Computed values

crystal  space group  system  functional  result
W2S3Se  P-6m2  P-6m2 order with 20% unlike pairs  r²SCAN+D3(BJ)  energy relative to the P-3m1 order with 20% unlike pairs 0.000 meV/atom
NbMo₃N₄  P-6m2  +0.5% biaxial strain in the (0001) plane  PET-OMat-S (machine-learned potential)  volume 10.4 Å³/atom
Sc3InN4  R-3m  at 5 GPa  PET-OMAD-S (machine-learned potential)  volume 11.2 Å³/atom
AuSbCl₂I₂  P3m1  at 3 GPa  PBE+D3(BJ)  lattice constant a 4.253 Å; lattice constant c 10.29 Å; density 6.630 g/cm³; mean distance to the nearest neighbour 2.831 Å; mean distance from the Au site to its 3 nearest neighbours 2.823 Å